r2SCAN meta-GGA run on HfSSe, 2D form, -1% biaxial strain in its plane finished: E_vac − E_CBM = 5.03 eV
r2SCAN+D3(BJ) run on CaCl2, sheet, +3% uniaxial strain in its plane, at right angles to a shortest lattice vector, other dimensions held finished: E_vac − E_CBM = 2.06 eV
DFT (PBEsol) run on O₃Br, 2D form finished: E_vac − E_CBM = 7.19 eV
PBEsol+D3(BJ)+SOC run on ZnI2, sheet finished: E_vac − E_CBM = 3.02 eV